DFT results

orthorhombic Zr2Ti2VN5(010) (Imm2, orthorhombic), film 4.4 angstroms in thickness by r²SCAN => total magnetic moment per atom 0.13 μ_B/atom
rhombohedral GeSi3(11-20) (R3m, rhombohedral), slab thickness 5.9 Å, H-passivated by PET-OMat-S (machine-learned potential) => E_surf with the bulk solid and H2 molecules as reference states 0.108 J m⁻²
tetragonal WGeSi (I4mm, tetragonal) by rev-vdW-DF2 => density of states within about 0.2 eV of the Fermi energy 0.172 states/eV per atom, mean Fermi speed 4.835 10⁵ m/s
AlTaO4 (Pbcn), (010) surface, 11.3 Å film by AM05 => VBM depth below vacuum 6.90 eV